{"formula": "(001)Si/Si4O5N2 structure", "case": "Si atom (bonded to 2 O at 1.63 Å and 2 N at 1.71 to 1.78 Å; bonded to the added O; 4.1 Å into the amorphous Si4O5N2 from the interface) at a Si dangling bond (backed by two N and one O) with added OH (charge 0; 4.2 Å into the amorphous Si4O5N2 from the interface) in a stack", "xc": "HSE06 ΔSCF", "remark": "atoms' shifts narrowly missed their lab check; one small model of the interface; the frozen core made Si's shifts 12% too large in test molecules", "Si 2p core-level shift relative to the same atom in the defect-free structure [eV]": 0.59}
{"formula": "amorphous Al2O3 on amorphous SiO2", "case": "Si atom (bonded to 4 O at 1.60 to 1.64 Å; 3.1 Å from the defect's centre; 4.9 Å into the amorphous SiO2 from the interface) at an O vacancy (charge +2; 3.1 Å into the amorphous SiO2 from the interface) in a stack", "xc": "PBEsol ΔSCF on HSE06 geometries", "remark": "atoms' shifts narrowly missed their lab check; one small model of the interface; atoms move off their sites; the frozen core made Si's shifts 12% too large in test molecules; not converged with the cell's size", "Si 2p core-level shift with respect to the mean binding energy in the interior of a-SiO2 without the defect [eV]": 0.97, "Si 2p binding energy shift due to initial-state effects, relative to the line averaged over the interior of the amorphous SiO2 before the defect is introduced [eV]": 1.05}
{"formula": "SiO2 on Si(001) (model 3)", "case": "Si atom (bonded to 1 H at 1.49 Å and 3 Si at 2.32 to 2.33 Å; bonded to the added H; 2.0 Å into the Si from the interface) at a Si vacancy with added H (charge -1; 3.0 Å into the Si from the interface) in a stack", "xc": "r2SCAN ΔSCF on HSE06 geometries", "remark": "atoms' shifts narrowly missed their lab check; one small model of the interface; atoms move off their sites; the frozen core made Si's shifts 12% too large in test molecules", "BE(Si 2p) − mean BE(Si 2p inside defect-free Si) [eV]": -0.49}
{"formula": "heteroepitaxial Si0.5Ge0.5 on Si(001) constrained to the substrate's in-plane lattice constant", "case": "Si atom (bonded to 2 Si at 2.34 to 2.42 Å and 1 Ge at 2.42 Å; 2.0 Å from the defect's centre; 6.4 Å into the Si0.5Ge0.5 from the interface) at a Si vacancy (charge -2; 7.7 Å into the Si0.5Ge0.5 from the interface) in a stack", "xc": "r2SCAN ΔSCF on HSE06 geometries", "remark": "atoms' shifts narrowly missed their lab check; one small model of the interface; not converged with the cell's size; the frozen core made Si's shifts 12% too large in test molecules", "Si 2p core-level shift relative to the same atom in the defect-free structure [eV]": -0.95}
{"formula": "nitrided SiO2/4H-SiC(11-20)", "case": "Si atom (bonded to 4 C at 1.85 to 1.96 Å; 3.0 Å from the defect's centre; 5.3 Å into the 4H-SiC from the other interface) at interstitial H (charge +1; 7.3 Å into the 4H-SiC from the interface) in a stack", "xc": "PBEsol ΔSCF on HSE06 geometries", "remark": "atoms' shifts narrowly missed their lab check; one small model of the interface; the frozen core made Si's shifts 12% too large in test molecules", "Si 2p core-level shift (CLS) referenced to the average binding energy inside the 4H-SiC with the defect absent [eV]": 0.85, "initial-state term of the Si 2p XPS chemical shift, measured from the mean peak position within the 4H-SiC of the defect-free model [eV]": 0.85, "screening contribution to the Si 2p binding-energy shift, referenced to the average peak position inside the 4H-SiC without the defect [eV]": 0.00}
{"formula": "La-doped HfO2/SiO2 on Si(001)", "case": "Si atom (bonded to 1 O at 1.64 Å, 1 Cl at 2.04 Å and 2 Si at 2.36 to 2.37 Å; bonded to the added Cl; 0.5 Å into the Si from the Si/SiO2 interface at the channel's lower face) at a Si dangling bond (backed by two Si and one O) with added Cl (charge 0; 0.4 Å into the amorphous SiO2 from the Si/SiO2 interface at the channel's lower face) in a stack", "xc": "HSE06 ΔSCF", "remark": "atoms' shifts narrowly missed their lab check; one small model of the interface; the frozen core made Si's shifts 12% too large in test molecules", "Si 2p core-level shift relative to the same atom in the defect-free structure [eV]": 0.65}